We ran r2SCAN+D3(BJ)-ATM+SOC on rhombohedral LaPdCuZn in No. 160 and found that its cell volume per atom is 19.8 Å^3/atom.